Compound	Space group	System	Functional	Remark	Result
Sr3Pd7Al2	C2/m	neutral Pd-on-Al antisite, 36-atom cell, from the pure elements	MACE-MPA-0 (machine-learned potential)	-	formation energy 1.6 eV
monoclinic In<sub>5</sub>P<sub>3</sub>Sb<sub>2</sub>	C2	(100)-oriented surface, 14.5 Å thin film	DFT-LDA	doubtful: it includes the strain energy of another functional's geometry	γ<sub>surf</sub> 0.9 J m-2
tetragonal PdRhLa<sub>4</sub>	P4/mcc	-	r2SCAN meta-GGA	-	a-axis lattice constant 7.207 Å; unit-cell parameter c 6.657 Å; mass density 7.348 g cm⁻³; avg. NN distance r<sub>NN</sub> 3.082 Å; min. internuclear distance 3.067 Å
rhombohedral Mn<sub>3</sub>RhTe<sub>8</sub>	R-3m	-	rVV10	-	stiffness matrix element C13 21.43 GPa; stiffness matrix element C33 46.56 GPa; stiffness matrix element C44 6.52 GPa; maximum local spin moment 3.133 Bohr magnetons; ν<sub>H</sub> 0.336
tetragonal TaTi<sub>5</sub>Sb<sub>2</sub>	P-4m2	neutral Ta antisite on the Sb site, supercell of 32 atoms	HSE06 hybrid DFT	-	average DOS within approximately ±0.4 eV of the Fermi level 0.942 states/eV per atom
AgCo2NiF8	Cmmm	-	HSEsol	not the ground state	magnetic moment 0.8 μ_B/atom
rhombohedral Zn<sub>3</sub>Hg<sub>2</sub>Se<sub>2</sub>Te<sub>3</sub>	R3m	(11-20)-oriented surface, 8.6 Å thin film	DFT (PBEsol)	-	γ<sub>surf</sub> 0.3 J m-2
cubic TlKCl<sub>2</sub>	Fm-3m	(110)-oriented surface, 10.6 Å thin film	HSE06 hybrid DFT	-	γ<sub>surf</sub> 0.1 J m-2